First-principles data

At the PET-OMAD-S (machine-learned potential) level, NbMo₂CN₂ (space group P3m1) shows a volume of 10.3 Å³/atom.
According to PET-OMAD-S (machine-learned potential), ordered Sc₀.₅In₀.₅N (space group R3̄m) has a volume of 11.8 Å³/atom.
At the DFT (PBEsol) level, Sc₂GaN₃ (space group I4/mmm) shows a volume of 10.7 Å³/atom.
At the Stillinger-Weber (force field) level, Zn3Cd5S4Se2Te2 (space group Cm) shows a volume of 25.7 Å³/atom.
According to PET-OMAD-S (machine-learned potential), ordered Cs₀.₇₅Rb₀.₂₅Cl₀.₅Br₀.₅ (space group I4/mmm) has a volume of 42.4 Å³/atom.
According to DFT (LDA), ordered W₀.₅Mo₀.₅N (space group Pnnm) has a volume of 9.7 Å³/atom.
At the EAM (force field) level, Fe₇Co₅NiPt (space group Amm2) shows a volume of 11.4 Å³/atom.
At the DFT (PBEsol) level, W₂CoNi (space group Pmmm) shows a volume of 12.9 Å³/atom.